{"formula": "splitting of surface-bound HCl into adsorbed chlorine and hydrogen atoms on W(110)", "xc": "optB88-vdW//rev-vdW-DF2", "remark": "the same calculation in rev-vdW-DF2 missed its lab check; the saddle is mainly another motion than the bond's breaking", "reaction barrier measured from the adsorbed reactant [eV]": 0.01, "E_TS − E(gas-phase reactant) [eV]": -0.34}
{"formula": "one Sn atom on suspended single-layer 1H-WS2 with a vacancy cluster of one W plus three nearest-neighbour S atoms, cut from the top face", "case": "at the highest point of the minimum-energy path through the sheet", "xc": "r2SCAN+rVV10", "signed height from the midplane of the layer, positive above [Å]": -1.34, "Bader charge of Sn [e]": 0.80, "m_Hirshfeld(Sn) [μ_B]": 0.00, "total spin moment M_tot [μ_B]": 0, "nearest-neighbor Sn–S distance [Å]": 2.42, "nearest-neighbor Sn–W distance [Å]": 2.65}
{"formula": "Si3N4 (amorphous, surface NH2: 4.3 nm⁻², surface NH: 4.3 nm⁻²)", "case": "etch step (*N)SiF3 + HF(g) + NH3(g) → *NH + NH3(g) + SiF4(g) (HF breaking the last Si-N back bond, with NH3 as the proton's relay; once the site has reacted with 2 HF; the site also has a dative bond to *NH2), initial coordination shell of Si: three F at 1.61, 1.61 and 1.63 Å, two N at 1.73 and 2.15 Å, rupture of the 1.73 Å bond, supercell area 1.16 nm²", "xc": "HSE06-D3(BJ)//r2SCAN+rVV10", "remark": "its edge-sharing tetrahedra may be unusually reactive; one patch of a glass that a learned potential made; one site of one small amorphous model; the surface is metastable, as it has a lower form", "calculated post-step slab gap (thin slab, incl. surface states, free of gaseous products) [eV]": 4.66, "E_HOMO − E_vac of the slab (after the step, any gaseous product desorbed) [eV]": -5.49, "lowest unoccupied energy level of the slab relative to vacuum after the reaction step and removal of any gaseous product [eV]": -0.83}
{"formula": "amorphous organosilicate dielectric (SiCOH) averaging 0.67 methyl groups per silicon atom (simulated as Si27C18O45H54)", "case": "reaction Si-O + CH3OH → Si-OCH3 + H-O of one molecule with one Si-O bond, molecule in place ahead of cleavage of one typical 1.62 Å bond, between the attacked Si center with 3 O and 1 C ligands and a leaving O shared by 2 Si at an angle of 150 degrees", "xc": "r2SCAN+rVV10", "remark": "the glass is a bond-switching model", "Bader atomic charge Q of the attacked silicon centre [e]": 3.15, "partial charge (Bader) on the leaving O [e]": -1.64, "AIM charge on the oxygen atom from the reactant molecule [e]": -1.19, "transferred-H Bader charge [e]": 0.62}
{"formula": "H interstitial in amorphous Ga-Zn-O (Ga:Zn = 2:1)", "case": "mean over samples", "xc": "HSE06", "remark": "a learned potential made the glass; the activation energy is too high, to judge by measurements", "long-range migration barrier from the lowest-energy site, charge state +1 [eV]": 1.33}
{"formula": "InGaZnO4 quenched into the amorphous state at 270 K ps⁻¹", "case": "O atom (bonded to 2 In and 1 Ga; 3.89 Å from the defect) at an O vacancy (charge +2; the missing O was bonded to 3 In and 1 Zn; nearest metals In at 1.8 Å, Zn at 2.2 Å, In at 2.4 Å, In at 2.6 Å and Zn at 3.3 Å)", "xc": "r2SCAN", "remark": "such values missed their lab check; a learned potential made the glass; includes a lasting rearrangement of the glass", "oxygen-17 quadrupolar coupling C_Q [MHz]": 5.99, "η (EFG)": 0.48}
{"formula": "the gas-phase ion-pair formation e⁻ + InHCl2 → InHCl⁺ + Cl⁻ + e⁻", "xc": "CCSD(T)//ωB97X-D3(BJ)", "remark": "not checked against measurements", "thermochemical threshold E_th(0 K) [eV]": 7.79}
{"formula": "free pair of neutral lithium and sodium atoms", "case": "lowest-lying state found, measured from the free-atom dissociation limit", "xc": "scalar-relativistic PBE0", "remark": "not checked against measurements", "E_int at R = 0.05 Å [eV]": 6910.1, "E_int at R = 0.07 Å [eV]": 4445.1, "E_int at R = 0.1 Å [eV]": 2684.7, "E_int at R = 0.125 Å [eV]": 1902.1, "E_int at R = 0.15 Å [eV]": 1403.5, "E_int at R = 0.2 Å [eV]": 829.9}
{"formula": "free-standing (110) slab of tetragonal (P42/nmc) HfO2 with 6 cation layers", "case": "Miller indices referred to a 3.6 × 3.6 × 5.2 Å cell, under +3% biaxial strain, clean surfaces, symmetry-constrained", "xc": "r2SCAN+rVV10", "remark": "not checked against measurements; keeps its phase only while its symmetry is held", "⟨q_Bader⟩ of cations in cation layer 1 (surface layer = 1, average of both faces) [e]": 2.61, "⟨q_Bader⟩ of cations in cation layer 2 (surface layer = 1, average of both faces) [e]": 2.67, "⟨q_Bader⟩ of cations in cation layer 3 (surface layer = 1, average of both faces) [e]": 2.66}
{"formula": "polar orthorhombic (Pca21) HfO2 with Zr on 25% of the cation sites", "case": "stress-free, one quasi-random Hf24Zr8O64 cell, uniform polarization reversal with oxygen crossing the cation planes, through Pbcm", "xc": "LDA", "remark": "not checked against measurements", "polarization switching barrier [meV per formula unit]": 157.2, "relative energy of the reversed state (initial state = 0, dopants not redistributed) [meV per formula unit]": 0.0, "spontaneous polarization P_s (half the switched charge along c) [μC/cm²]": 67.0}
{"formula": "wet-etch step in which aqueous HF2⁻ breaks the Si-Ge bond of the SiGe cluster model SiH2(OH)-GeH3", "case": "3 additional explicit water molecules, 1 M etchant, associative mechanism", "xc": "ωB97M-V/SMD//B3LYP-D4", "remark": "this method missed its lab check", "electronic energy of the post-reaction complex with respect to the separated reactants [kJ mol⁻¹]": -154.1}
{"formula": "gas-phase reaction Ta(CH3)3Cl2 → Ta(CH3)3Cl + Cl", "xc": "a collision-limit estimate on ωB97M(2)//PBE0-D3(BJ) with Lindemann falloff", "remark": "not checked against measurements", "log10 of the upper-bound first-order rate constant (s⁻¹) at 300 °C under 100 Pa of N2": -20.5}
{"formula": "first-order saddle point on the gas-phase addition pathway from VOCl3 + HCl to V(OH)Cl4", "case": "on the singlet potential energy surface", "xc": "ωB97X-D3(BJ)", "H-Cl distance (breaking bond) [Å]": 1.70, "Mayer bond order (MBO) of the H–Cl bond being broken": 0.34, "forming V–Cl bond length [Å]": 2.57, "Mayer bond order (MBO) of the V–Cl bond being formed": 0.67, "forming H–O bond length [Å]": 1.11, "Mayer bond order (MBO) of the H–O bond being formed": 0.57}
{"formula": "CMo", "sg": "P-6m2, hexagonal", "case": "vacancy-mediated aluminum diffusion, Mo-site substitutional–vacancy pair, vacancy also on the Mo site", "xc": "r2SCAN", "QTAIM (Bader) net atomic charge of Al at the saddle point [e]": 2.38, "m_Al at the TS [μ_B]": 0.0, "saddle-point relaxation volume [Å^3]": 0.3, "d_min(Al-C) at the TS [Å]": 2.19, "d_min(Al-Mo) at the TS [Å]": 2.80}
{"formula": "ferroelectric Pca2_1 Hf0.5Zr0.5O2(001) film sandwiched between Mo(110) electrodes under short-circuit conditions", "case": "8 cation planes thick, ordered alloy, bcc Mo strained to fit the film, abrupt single-domain model, polarization counted from cubic fluorite, with 1/6 O removed for each outermost cation at its top interface, at the bottom electrode", "xc": "PBEsol on r2SCAN+rVV10 geometries", "remark": "the same calculation in r2SCAN+rVV10 missed its lab check; includes any change in the interface's bonding", "change in the interfacial barrier E_C − E_F on ferroelectric switching (P away from minus toward the electrode) [eV]": 0.21}
{"formula": "rock salt Al0.75Sc0.25N with Mg on 12.5% of the cation sites and compensating vacancies on 4.17% of the N sites", "case": "stress-free, one quasi-random Al30Sc12Mg6N46 cell", "xc": "r2SCAN+rVV10", "crystal volume per cation-sublattice site [Å^3]": 18.72}
{"formula": "an O vacancy in a stack of amorphous HfO2 between TiN(111) electrodes with 5.2 more O per nm²", "case": "7.3 Å from the electrode's outer plane at interface 1, in the amorphous HfO2, at a site bonded to 3 Hf, 8.6×10¹³ per cm²", "xc": "r2SCAN", "remark": "one site in one model; another charge is nearly as low; a level is partly filled, so the charge isn't a whole one", "Bader charge transfer from defect to electrode, in electrons gained by the electrode": -0.07}
{"formula": "free pair of neutral sodium and titanium atoms", "case": "Φ = V/V_C, with V_C the bare-nucleus Coulomb repulsion, lowest electronic state found", "xc": "scalar-relativistic r2SCAN", "remark": "not checked against measurements", "interatomic screening function at 0.125 Å separation": 0.427, "interatomic screening function at 0.15 Å separation": 0.373, "interatomic screening function at 0.2 Å separation": 0.285, "interatomic screening function at 0.25 Å separation": 0.223, "interatomic screening function at 0.3 Å separation": 0.180, "interatomic screening function at 0.35 Å separation": 0.150}
{"formula": "a-MoO3 with 4.1 OH/nm² (Mo native oxide model)", "case": "MoO2Cl2 adsorbed on a full inhibitor layer of 3-hexyne (bound by hexyne + H* → C6H11*; 2.7 per nm²), 1.46 nm² periodic slab model", "xc": "transition-state theory on r2SCAN+rVV10", "remark": "not checked against measurements; one patch of a glass that a learned potential made; with estimated vibrations", "molecular desorption activation energy from the local Arrhenius slope at 400 °C [eV]": 0.67, "log10(A_des / s⁻¹) for molecular desorption at 400 °C": 18.1, "log10 of the molecular desorption rate constant in s⁻¹ at 250 °C": 11.6, "log10 of the molecular desorption rate constant in s⁻¹ at 400 °C": 13.0}
{"formula": "hydroxylated (0001) surface of α-Al2O3 at a bridging OH coverage of 15.3 nm⁻²", "case": "band of the Hf-O stretch of O bonded to C and Hf (mixed with the motion of the slab's own bonds; one mode per cell) at the reacting site after the step O-H* + Hf(OMe)4 → O-Hf(OMe)3* + MeOH, slab model with a cell area of 1.4 nm²", "xc": "PBEsol", "remark": "such values missed their lab check in r2SCAN+rVV10; the product may have lower forms; less sure, as it couples to atoms that were held", "vibrational frequency in the harmonic approximation [cm⁻¹]": 438}
{"formula": "gaseous TaFCl2⁻", "case": "doublet, anion of: dichlorofluorotantalum", "xc": "B2GP-PLYP-D3(BJ)//ωB97X-D3(BJ)", "electronic energy of the quartet relative to the doublet [eV]": 0.31}
{"formula": "amorphous In-Ga-Zn-O (In:Ga:Zn = 3:1:1)", "case": "O atom (bonded to 1 In and 2 Zn at 1.91 to 2.10 Å), quenched, defect-free, sample ID 3", "xc": "r2SCAN with semicore states", "remark": "such values missed their lab check; a learned potential made the glass", "oxygen-17 quadrupolar coupling C_Q [MHz]": 4.94}
{"formula": "amorphous In-Ga-Zn-O (In:Ga:Zn = 5:1:3)", "case": "O atom (bonded to 1 Ga and 2 Zn; 2.74 Å from the defect) at interstitial H (charge -1; as H on metal; nearest metals Zn at 1.6 Å, Zn at 1.7 Å, Zn at 2.9 Å, In at 2.9 Å and Ga at 3.0 Å)", "xc": "r2SCAN", "remark": "such values missed their lab check; a learned potential made the glass; usually not the lowest form at this charge; the sign means little, as η is near 1", "oxygen-17 quadrupolar coupling C_Q [MHz]": -4.64, "η (EFG)": 0.97}
{"formula": "organosilicate glass (SiCOH) with 25% of its bridges as Si-CH2-Si (Si32C16O48H32 model)", "case": "one CO2 molecule, at the bottleneck of one cell, ring of 8 Si, 2 C and 6 O atoms, centered 1.58 Å from the nearest atom of the unperturbed glass, shortest contact O–H 2.32 Å", "xc": "r2SCAN+rVV10", "remark": "the glass is a bond-switching model", "hopping distance for the barrier crossing [Å]": 2.3, "max net atomic shift over the hop (glass atoms only) [Å]": 0.5, "single-hop migration barrier from the shallower site (coarser settings) [eV]": 0.15, "hopping barrier for that one jump from its deeper minimum, using coarser settings [eV]": 0.29}